Simulation summary

HISS predicts that Zn-on-Hf substitutional defect near the amorphous HfO2/amorphous InGa3Zn2O8 heterointerface (0.1 Å into the amorphous InGa3Zn2O8 from interface 1, at a site bonded to 6 O) (remark: one site in one model; includes a wider rearrangement of the stack; involves a charge at which the stack's own anions bond to each other; not converged with the cell's size; its depth differs with its charge; the same calculation in HSE06 missed its lab check) has a transition level above valence band of amorphous InGa3Zn2O8 (+1/-2) of 2.19 eV.
HSE06 gives N-on-O substitutional defect near the amorphous Al2O3/amorphous InGa3Zn2O8 heterointerface (0.2 Å into the amorphous InGa3Zn2O8 from interface 1) (remark: one site in one model; a nearby site is lower; a lower state of another sort isn't counted; includes a wider rearrangement of the stack; an unsure charge correction; this method missed its lab check) a transition level above valence band of amorphous InGa3Zn2O8 (+5/+4) of 1.11 eV and a transition level above valence band of amorphous InGa3Zn2O8 (+4/+3) of 1.72 eV.